First-principles data

PBE+D3(BJ) run on In3GaSe3S in No. 156, biaxially strained by -3% in the (0001) plane finished: lattice parameter along the a axis = 3.800 Å, unit-cell edge length c = 16.69 Å, mass per unit volume = 5.435 g/cm³, average nearest-neighbor distance = 2.555 Å, shortest Ga nearest-neighbour distance = 2.492 Å, largest Ga–ligand distance in the first coordination shell = 2.610 Å